First-principles data

fluorinated wurtzite ZnO(0001) surface with 5.6 bridging F atoms per nm², following uptake of 0.9 HF molecules per nm², periodic surface cell, 1.08 nm² in area by r2SCAN+rVV10 (remark: a rebuilt layer, which a real surface needn't reach; from a provisional projection; the polar slab has an unscreened field) => ICOHP_avg(F–Zn) for introduced F bound to 4 Zn (the highest of them more than 0.6 Å above that F) -0.86 eV, average ICOBI-derived bond order between added F and its bonded Zn neighbors (4 in all, at least one more than 0.6 Å above it) 0.09